Simulation summary

Crystal  Symmetry  System  Functional  ΔE (RPBE) relative to the lower-lying structure in the trial report [meV per atom]
rocksalt hafnium mononitride  -  compare: structure  RPBE against the same structure relaxed again  24
rocksalt scandium monosulfide  Fm-3m  compare: structure  RPBE against the same structure relaxed again  19
B2 ZnAu  -  compare: structure  RPBE against the same structure relaxed again  7
ordered Hf₀.₅Zr₀.₅N  R-3m  compare: structure  RPBE against the same structure relaxed again  33
Pt₃Nd  Pm-3m  compare: structure  RPBE against the same structure relaxed again  73
ZnPdPr  P-62m  compare: structure  RPBE against the same structure relaxed again  5